Calculated properties

Formula; Case; Functional; Remark; Result
tin-doped InP (F-43m) with a dopant concentration of 6.1×10²⁰ atoms/cm³ (3.12% of the phosphorus replaced); ordered neutral dopants, r2SCAN+rVV10 lattice parameters of the pristine host, spin-orbit coupling neglected; TASK on r2SCAN geometries; "not checked against measurements; its carriers are neither clearly free nor bound; the valence band edge is ill-defined"; "theoretical centre of gravity of the majority-spin impurity band in the band gap above the top of the valence band 0.10 eV; theoretical energy of the in-gap impurity band bottom in the majority-spin channel with respect to the valence band edge -0.03 eV; theoretical energy from the top of the valence band to the top of the majority-spin impurity band within the bandgap 0.28 eV; electron occupancy of the in-gap impurity band in the majority-spin channel 94 %; Sn site-projected character of the majority-spin impurity band (IB) within the bandgap 22 %; fraction of the majority-spin in-gap impurity band localized on the nearest neighbors of Sn 17 %"
2H-MoTe2 (P63/mmc) with Br on 1% of the Te sites (2.6×10²⁰ cm⁻³); bulk layered crystal, periodic array of neutral dopants, at the undoped r2SCAN+rVV10 lattice, site symmetry m, no spin-orbit coupling; r2SCAN on r2SCAN+rVV10 geometries; "not checked against measurements; another form is close in energy, and other methods may prefer it"; "theoretical centre of gravity of the majority-spin impurity band in the band gap above the top of the valence band 0.63 eV; theoretical energy of the in-gap impurity band bottom in the majority-spin channel with respect to the valence band edge 0.58 eV; theoretical energy from the top of the valence band to the top of the majority-spin impurity band within the bandgap 0.63 eV; electron occupancy of the in-gap impurity band in the majority-spin channel 100 %; Br site-projected character of the majority-spin impurity band (IB) within the bandgap 3 %; fraction of the majority-spin in-gap impurity band localized on the nearest neighbors of Br 57 %"
O-doped GaAlAs2 (P-4m2, 1.4×10²¹ cm⁻³, 6.25% of As sites substituted); ordered alloy, periodic array of neutral dopants, at the undoped r2SCAN lattice, site symmetry mm2, no spin-orbit coupling; HSE06 on r2SCAN geometries; "not checked against measurements; another form is close in energy, and other methods may prefer it"; "theoretical centre of gravity of the majority-spin impurity band in the band gap above the top of the valence band 1.07 eV; theoretical energy of the in-gap impurity band bottom in the majority-spin channel with respect to the valence band edge 0.61 eV; theoretical energy from the top of the valence band to the top of the majority-spin impurity band within the bandgap 1.17 eV; electron occupancy of the in-gap impurity band in the majority-spin channel 100 %; O site-projected character of the majority-spin impurity band (IB) within the bandgap 8 %; fraction of the majority-spin in-gap impurity band localized on the nearest neighbors of O 43 %"
4H-SiC (P63mc) at a substitutional Bi doping level of 3.8×10²⁰/cm³ (0.781% of Si lattice sites); periodic neutral impurity centers of 3m symmetry, pseudo-cubic site with a first shell of 4 C, pristine r2SCAN lattice vectors, non-SOC calculation; LAK on r2SCAN geometries; "not checked against measurements; another form is close in energy, and other methods may prefer it"; "theoretical centre of gravity of the majority-spin impurity band in the band gap above the top of the valence band 2.62 eV; theoretical energy of the in-gap impurity band bottom in the majority-spin channel with respect to the valence band edge 2.40 eV; theoretical energy from the top of the valence band to the top of the majority-spin impurity band within the bandgap 2.73 eV; electron occupancy of the in-gap impurity band in the majority-spin channel 96 %; Bi site-projected character of the majority-spin impurity band (IB) within the bandgap 31 %; fraction of the majority-spin in-gap impurity band localized on the nearest neighbors of Bi 40 %"
2H-stacked MoTe2 (P63/mmc) in which zirconium substitutes for 4.17% of the molybdenum atoms (impurity density 5.4×10²⁰ cm⁻³); bulk vdW solid, neutral dopant array, undoped-host lattice parameters from r2SCAN+rVV10, site point group mm2, SOC off; TASK on r2SCAN+rVV10 geometries; "not checked against measurements; another form is close in energy, and other methods may prefer it"; "theoretical centre of gravity of the majority-spin impurity band in the band gap above the top of the valence band 0.73 eV; theoretical energy of the in-gap impurity band bottom in the majority-spin channel with respect to the valence band edge 0.55 eV; theoretical energy from the top of the valence band to the top of the majority-spin impurity band within the bandgap 0.82 eV; electron occupancy of the in-gap impurity band in the majority-spin channel 0.0 %; Zr site-projected character of the majority-spin impurity band (IB) within the bandgap 1 %; fraction of the majority-spin in-gap impurity band localized on the nearest neighbors of Zr 6 %"